MgZn2S2Se (Imm2), (100) surface, 11.7 Å film; PBEsol; IP 5.96 eV
MgTi₃O₆, slab model of the (11-20) surface, about 8 Å thick (on the ordered crystal's own axes), with Se for the outermost O; HISS; IP 5.87 eV
Cd₄ZnS₅ (R3m, #160), (11-20) slab, 4.0 Å film; LDA; IP 6.29 eV
ScTaO₄ (P2/m, #10), isolated sheet, 3 layers; HSE06+D3(BJ); IP 9.07 eV
SnGe2Se2Te (Cmc21), (110) surface, 11.4 Å film; N12-SX; IP 4.55 eV
HfSn3S4Se4 (Cm), sheet, 1 layer; HSEsol+SOC; IP 6.70 eV
In₃GaSe₃S, neutral vacancy on the Se sublattice (VSe) (site 3 of 3) in a sheet, 32-atom cell; r²SCAN (remark: doubtful); IP 5.81 eV
RbInPo (Cmcm, #63), (001) slab, 8.3 Å film; MS0; IP 3.55 eV
Mg₂VI₆ (C2/m, #12), isolated sheet, 1 layer; rVV10; IP 4.92 eV
VNbO4 (P-421m), (100) surface, 9.4 Å film; r²SCAN; IP 5.65 eV
Tl₂ZrF₆ (P-3m1, #164), (10-10) slab, 15.8 Å film; vdW-DF3-opt2; IP 7.59 eV
Ca₂MgAsSb (Cmc2₁, #36), (100) slab, 4.4 Å film; r²SCAN; IP 3.58 eV
Al₂NP (Cm, #8), (010) slab, 5.2 Å film; LDA; IP 5.47 eV
BSe, isolated sheet; r²SCAN; IP 5.87 eV
InGa₄AlSb₆ (Cm, #8), (010) slab, 13.1 Å film; HSE06; IP 5.07 eV
NiTeO₄ (Imma, #74), (110) slab, 8.5 Å film; HSE06 (remark: not the ground state); IP 6.95 eV
tetragonal YNbO₄, (001) slab, 10.9 Å film; LDA; IP 7.57 eV
SrCaGe (F-43m), (110) surface, 10.4 Å film; r²SCAN; IP 3.10 eV
SrBiBS4 (C2/m), (110) surface, 11.2 Å film; HSE12; IP 6.22 eV
AgPbAsS₃ (P2₁/c, #14), (001) slab, 7.2 Å film; HSE12; IP 5.74 eV
MgBe₂Se₃ (Cc, #9), (010) slab, 5.8 Å film; revTPSS; IP 5.72 eV
LaAlO3 (C2/c), (001) surface, 11.3 Å film; r²SCAN; IP 5.02 eV
InAl₃P₄ (Cm, #8), (010) slab, 3.9 Å film; HISS; IP 6.65 eV
AgH3NBr (P21/m), (010) surface, 5.9 Å film; r²SCAN; IP 5.36 eV
Bi₂Sb₄SeTe₈ (Cm, #8), isolated sheet, 1 layer; rVV10 (remark: doubtful); IP 5.27 eV
BaAuSbSe₃ (P2₁/m, #11), (010) slab, 8.1 Å film; HSE06; IP 5.37 eV
imiterite (Ag₂HgS₂) (P2₁/c, #14), (010) slab, 15.7 Å film; mTASK; IP 5.31 eV
GeBiSbTe₄ (C2/m, #12), isolated sheet, 2 layers; HSE06@PBE; IP 4.87 eV
NbPo2H (R3m), sheet, 3 layers; r2SCAN+D3(BJ); IP 4.45 eV
dittmarite-type KH₂NiPO₅, (100) slab, 8.3 Å film; PBEsol; IP 5.03 eV
PbTe₂ (Pnnm, #58), (001) slab, 11.8 Å film; TASK; IP 4.34 eV
PbHfO₃ (P2₁/m, #11), (010) slab, 10.3 Å film; PBEsol; IP 5.19 eV